Computed values

crystal, space group, functional, remark, mixing energy relative to MgGeO3 and ZnGeO3 in the R-3 structure [meV atom⁻¹]
MgZnGe2O6, R3, WC, doubtful: it includes the strain energy of another functional's geometry, -3.080